Computed values

Sn₃Si (space group P3m1, #156)
functional: PET-OMat-S (machine-learned potential)
lowest optical phonon at the zone centre (negative if imaginary): 36.56 cm⁻¹

NaCuTa₂O₆ (space group R3, #146), P = 2 GPa
functional: mBJ
remark: doubtful
hole mass (harmonic mean over directions): 4.610 m_e

trigonal GST-147, -1% (0001) biaxial strain
functional: HSE06@PBE
remark: doubtful: the step to a band edge, which was taken from another method's bands, may not hold here
calculated band gap: 0.28 eV
lab value: GeSb4Te7 (amorphous): optical gap = 0.5 eV (film, optical transmission)

MnMgSSe, sheet
functional: HSE
remark: not the ground state; doubtful
ionization potential: 6.54 eV